InAl₂NP₂(112̄0) surface (P3m1), 5.6-Å-thick slab
functional: DFT (PBE)
E_vac − E_VBM: 5.12 eV

Cs₂WCl₆, thin (110)-oriented layer, approximately 7 Å thick, with Br on the outermost Cl sites
functional: HSE06 hybrid DFT
E_vac − E_VBM: 4.82 eV

ZrGeO₄(010) surface (Cmmm), 13.5-Å-thick slab
functional: HSE06@PBE
E_vac − E_VBM: 8.71 eV

Sr2PbO4-type Cd₂SnO₄(010) surface, 10.0-Å-thick slab
functional: DFT (PBEsol)
E_vac − E_VBM: 5.97 eV

MgGeO₃ ilmenite(0001) surface, 4.6-Å-thick slab
functional: r2SCAN meta-GGA
E_vac − E_VBM: 5.29 eV

La2GaAlO6 (I4/m), (100) surface, 10.8 Å film
functional: DFT (PBEsol)
E_vac − E_VBM: 6.23 eV

Al2NP (P3m1), (11-20) surface, 7.0 Å film
functional: PBEsol+D3
E_vac − E_VBM: 5.25 eV

InTe (R3m), free-standing 2D crystal, 3 ML
functional: PBE+D3(BJ)
remark: doubtful
E_vac − E_VBM: 4.89 eV

Bi₂OS₂, free-standing 2D crystal
functional: r²SCAN+D3(BJ)
E_vac − E_VBM: 5.07 eV

Ga₃AsSb₂(100) surface (I4̄m2), 8.5-Å-thick slab
functional: PBEsol+D3(BJ)
E_vac − E_VBM: 4.50 eV

anti-CdCl2-type Cs₂O(112̄0) surface, 6.2-Å-thick slab
functional: r2SCAN meta-GGA
E_vac − E_VBM: 2.31 eV

2H-WSSe (P63mc), sheet, 3 layers
functional: HSE06@PBE
remark: doubtful
E_vac − E_VBM: 3.86 eV

LiSbSe₂(010) surface (Cm), 11.4-Å-thick slab
functional: r2SCAN meta-GGA
E_vac − E_VBM: 5.13 eV

chalcopyrite MgSiN2 (I-42d), (110) surface, 4.9 Å film
functional: TPSS
E_vac − E_VBM: 4.99 eV

KYS2 (R-3m), (11-20) surface, 8.1 Å film
functional: AM05
E_vac − E_VBM: 4.40 eV

GaAlN2 (P3m1), (11-20) surface, 4.7 Å film
functional: DFT (PBEsol)
E_vac − E_VBM: 5.52 eV